DFT results

sX-LDA run on AlBN₂ (R3m), (112̄0)-oriented surface, 5.7 Å film finished: electron affinity = 2.7 eV
HSE12s run on Be₂SnGeP₄ (I4̄) finished: volume = 18 Å³/atom